Computed values

crystal  space group  method  mean atomic volume [Å³ per atom]
Mg3AlN3  P4/mmm  DFT (r2SCAN)  11.8
CoCu3Mg2  R-3m  optB86b-vdW  13.8